Simulation summary

Formula & System & Functional & Remark & ³³S Fermi contact hyperfine coupling [MHz] & ³³S anisotropic hf interaction constant b (A$_{parallel}$ = a$_{iso}$ + 2b) [MHz] \\
\hline
gallium arsenide (GaAs) & H interstitial paired with a substitutional S impurity at the As site, charge +1, spin 1/2, about C3v symmetry, nucleus: S with 1 H at 1.60 Å and 3 Ga at 2.45 Å, part of the defect and with the most spin & HSE06 & this charge is never the stable one; the isotropic part lacks core polarization & 85.1 & 32.8 \\
α-quartz silica & substitutional S impurity at the O site paired with a substitutional C impurity at the Si site, charge +1, spin 1/2, about C1 symmetry, nucleus: S with 1 Si at 2.09 Å, part of the defect and with the most spin & PBEsol on HSE06 geometries & the isotropic part lacks core polarization & 10.0 & 79.0 \\